Calculated properties

## interfacial Zr in the Cu(111)/TaN(111) coincidence cell (rocksalt TaN terminated by Ta), 1 solute per 0.72 nm², 13:9 surface unit cell match, twist angle 13.9°, TaN strain -2.3% and -2.3%
r2SCAN results
remark: not checked against measurements; an idealized interface, with no sites tried inside the TaN; the partner has distorted; the conductor would break within itself first
free-surface segregation energy from a substitutional site in bulk Cu (negative if bound) (solute on the Cu fracture surface): -0.37 eV

## Ru at the Σ19 (331)[1-10] symmetric tilt grain boundary in fcc Cu, one solute atom per 1.11 nm²
r2SCAN results
remark: not checked against measurements
free-surface segregation energy from a substitutional site in bulk Cu (negative if bound) (solute at its most stable site on either fracture surface): 0.05 eV

## V at the coincidence interface of Cu(111) with Ru(0001), one solute atom per 0.72 nm², matched at 13:12 surface cells, rotated by 16.1°, Ru strained by -2.7% and -2.7%
r2SCAN results
remark: not checked against measurements; an idealized interface, with no sites tried inside the Ru; the conductor would break within itself first
free-surface segregation energy from a substitutional site in bulk Cu (negative if bound) (solute on the Cu fracture surface): -0.03 eV

## Mo solute at the Cu(111)∥bcc-Ta(110) CSL interface, one impurity atom per 0.78 nm², near-coincidence match of 14:10 surface cells, in-plane rotation 10.2°, misfit accommodated by straining the tantalum 3.1% and -2.7%
r2SCAN results
remark: not checked against measurements; an idealized interface, with no sites tried inside the Ta; the conductor would break within itself first
free-surface segregation energy from a substitutional site in bulk Cu (negative if bound) (solute on the Ta fracture surface): -0.65 eV